{"formula": "bare Si(100), with buckled dimers (p(2×2)) versus amorphous Si3N4 with 4.3 NH2 and 4.3 NH per nm²", "case": "initial uptake of SiH3Cl with no inhibitor, 10 Pa precursor partial pressure", "xc": "transition-state theory on rev-vdW-DF2//r²SCAN+rVV10 (no better than guessing on published processes)", "remark": "this method missed its lab check on sticking probabilities; first steps on ideal surfaces, not a film's selectivity; one patch of a glass that a learned potential made; the slab has a lower form; this approach missed its lab check on selectivity", "log10 uptake rate ratio (bare Si to Si3N4) at 400 °C": 1.7, "log10 uptake rate ratio (bare Si to Si3N4) at 500 °C": 1.4}